First-principles data

GGA-PBEsol predicts that a ruthenium adatom on rhodium (110) (remark: functionals disagree on its spin) has a distance to the nearest Rh atom (at the easiest hop's saddle) of 2.33 Å, a height above the clean surface's outermost atom (at the easiest hop's saddle) of 1.06 Å, a Bader charge (at the easiest hop's saddle) of 0.13 e and a magnitude of its Hirshfeld spin moment (at the easiest hop's saddle) of 0.00 μB.